| Compound | Space group | System | Theory | Remark | γ<sub>surf</sub> [J/m²] |
|---|---|---|---|---|---|
| orthorhombic AlRbS<sub>2</sub> | #40 | (110)-oriented surface, 7.8 Å film | SevenNet-0+D3(BJ) (machine-learned potential) | - | 0.63 |
| cubic Pt<sub>2</sub>YMg | #225 | (110)-oriented surface, 4.7 Å film | mBEEF | doubtful: it includes the strain energy of another functional's geometry | 0.99 |
| monoclinic Si<sub>2</sub>CGe | #12 | (010)-oriented surface, 8.8 Å film | MACE-MPA-0 (machine-learned potential) | - | 0.74 |
| hexagonal Sn<sub>2</sub>Sc<sub>6</sub>Si | #189 | (10-10)-oriented surface, 6.6 Å film | DFT (PBEsol) | - | 1.44 |
| PdAg5Sn2 | P3m1 | (11-20) surface, 4.6 Å film | hybrid DFT (HSE06) | doubtful: it includes the strain energy of another functional's geometry | 0.65 |
| tetragonal NiTaHf<sub>2</sub> | #123 | (110)-oriented surface, 8.8 Å film | DFT (LDA) | doubtful: it includes the strain energy of another functional's geometry | 2.38 |
| monoclinic SnCsFBr<sub>2</sub> | #11 | (010)-oriented surface, 10.9 Å film | hybrid DFT (HSE06) | - | 0.16 |
| cubic IrTi<sub>3</sub> | #225 | (110)-oriented surface, 8.8 Å film | rev-vdW-DF2 | doubtful: it includes the strain energy of another functional's geometry | 2.25 |
| rhombohedral Rb<sub>4</sub>CsI<sub>5</sub> | #166 | (11-20)-oriented surface, 7.8 Å film | DFT (PBEsol) | - | 0.17 |
| orthorhombic GaAuSe<sub>2</sub> | #33 | (010)-oriented surface, 8.5 Å film | DFT (PBEsol) | - | 0.19 |
| cubic GaRhSb | #216 | (110)-oriented surface, 8.6 Å film | PET-OMat-S (machine-learned potential) | - | 0.75 |
| Hf2FeIn | P4/mmm | (110) surface, 6.4 Å film | mBEEF | doubtful: it includes the strain energy of another functional's geometry | 1.57 |
| rhombohedral SnGeSeTe | #160 | (11-20)-oriented surface, 4.2 Å film | DFT (PBEsol) | - | 0.27 |
| monoclinic GaNa<sub>4</sub>I<sub>5</sub> | #12 | (110)-oriented surface, 8.6 Å film | DFT (PBEsol) | - | 0.24 |
| SrAg2GaSn | Imm2 | (010) surface, 9.0 Å film | DFT (PBEsol) | - | 0.88 |
| Y3PdZn3Ge2 | P-62m | (10-10) surface, 5.9 Å film | r²SCAN+D3(BJ) | - | 1.69 |
| trigonal Al<sub>2</sub>In | #164 | (11-20)-oriented surface, 6.0 Å film | DFT (r2SCAN) | - | 0.53 |
| cubic AgAuSb | #216 | (110)-oriented surface, 9.1 Å film | r²SCAN+SOC | - | 0.55 |
| orthorhombic CuGe<sub>2</sub>As<sub>3</sub> | #44 | (010)-oriented surface, 11.8 Å film | DFT (r2SCAN) | - | 0.74 |
| rhombohedral Ni<sub>4</sub>PdPt<sub>2</sub> | #160 | (11-20)-oriented surface, 4.0 Å film | r²SCAN+rVV10 | doubtful: it includes the strain energy of another functional's geometry | 2.40 |
| monoclinic LaSe<sub>2</sub> | #14 | (001)-oriented surface, 16.8 Å film | DFT (PBEsol) | - | 0.80 |
| hexagonal Ni<sub>3</sub>MnMg<sub>2</sub> | #194 | (10-10)-oriented surface, 4.2 Å film | DFT (PBEsol) | - | 1.75 |
| tetragonal Ag<sub>4</sub>NaCl<sub>5</sub> | #139 | (100)-oriented surface, 3.9 Å film | PET-MAD-S 1.6+D3(BJ) (machine-learned potential) | - | 0.45 |
| ScZrPtPd | F-43m | (110) surface, 4.6 Å film | DFT (PBEsol) | - | 1.37 |